First-principles data

## Sn3Ge2S7Se3, nanosheet
PET-OMat-S (machine-learned potential) results
enthalpy of mixing from the two-dimensional end members Sn5S7Se3 and Ge5S7Se3 of the same structure type: 19.69 meV per atom